First-principles data

r²SCAN predicts that Ti5Ge3Se [P6_3/mcm, #193] has a near-Fermi-level density of states (DOS, window half-width ≈ 0.4 eV) of 0.545 states/eV per atom.